| compound | symmetry | system | functional | result |
|---|---|---|---|---|
| orthorhombic Pd<sub>4</sub>Cu<sub>5</sub> | Immm, #71 | - | DFT-PBEsol | density of states within about 0.4 eV of the Fermi energy 0.627 states/eV per atom |
| triclinic Hf<sub>2</sub>Pt<sub>2</sub>Se<sub>3</sub>Te<sub>5</sub> | P1, #1 | substitutional vanadium impurity at the platinum site (site 2 of 2), 1 in 4 | hybrid DFT (HSE06) | density of states within about 0.4 eV of the Fermi energy 0.180 states/eV per atom; spin polarization P close to the Fermi level 18.86 %; total spin moment m<sub>s</sub> of the cell 1.493 Bohr magnetons; largest local spin magnetic moment μ<sub>spin</sub> 1.863 Bohr magnetons |
| Sr3ZrFe2O9 | P-3m1 | - | r²SCAN+rVV10 | density of states within about 0.4 eV of the Fermi energy 0.085 states/eV per atom; spin polarization P close to the Fermi level 63.92 %; largest local spin magnetic moment μ<sub>spin</sub> 3.350 Bohr magnetons |
| Ba4PdCuZn2 | P-6m2 | Li substituting for Zn (next to 3 Pd), 1 in 8 | DFT (r2SCAN) | density of states within about 0.4 eV of the Fermi energy 0.837 states/eV per atom |